{"compound": "SiH3SiH2 adsorbed on Ru(0001) precovered with 5.9 O per nm²", "system": "1.02 nm² cell", "method": "rev-vdW-DF2", "remark": "an adsorbate has partly split", "d(Si_ads–Ru_surf), shortest [angstrom]": 2.32, "d(H_ads–Ru_surf), shortest [angstrom]": 1.70, "longest Si–H bond in the adsorbed species [angstrom]": 1.81, "intramolecular Si–Si bond length of the adsorbed species [angstrom]": 2.83}